First-principles data

## diamond cubic elemental silicon, Al-S pair (Al_Si–S_Si), charge 0, spin 1/2, about Cs symmetry, nucleus: Si with 4 Si at 2.35 to 2.36 Å, 5.78 Å from the atom with the most spin
DFT-HSE06 results
net spin on the atom (in its Voronoi cell): 0.015 electrons
net s spin on the atom (in its PAW sphere): 0.003 electrons
net p spin on the atom (in its PAW sphere): 0.004 electrons

## 4H-carborundum, Ge-H pair (Ge_Si–H_i), 4H polytype, charge 0, spin 1/2, on the quasi-cubic site of Si, about Cs symmetry, nucleus: Si with 4 C at 1.88 to 1.89 Å, 3.95 Å from the atom with the most spin
r²SCAN on HSE06 geometries results
remark: this charge is never the stable one
net spin on the atom (in its Voronoi cell): 0.018 electrons